{"formula": "free-standing (111) slab of monoclinic (P21/c) HfO2 with 6 cation layers", "case": "Al-doped in the first subsurface cation layer, 2 Al on Hf sites and 1 oxygen vacancy per 49 Å², unpassivated", "xc": "PBEsol on r²SCAN+rVV10 geometries", "remark": "the same calculation in r2SCAN+rVV10 missed its lab check", "ΔE_seg vs. mid-slab site (< 0 if segregation is favored) [eV per Al]": -0.416}